## Zn substituting for Ru at the Σ3 (112)[1-10] symmetric tilt grain boundary in CsCl-type RuAl, 1.15 solute atoms per nm²
DFT-r2SCAN results
remark: not checked against measurements
segregation energy from the same sort of site in bulk RuAl (negative if bound) (most stable site): -0.32 eV